Simulation summary

With r2SCAN, we obtain for KCuCrF6 in I-4m2 a formation energy of -2.68 eV/atom.

With r2SCAN, we obtain for Sc2MnPt in Fm-3m a formation energy of -0.67 eV/atom.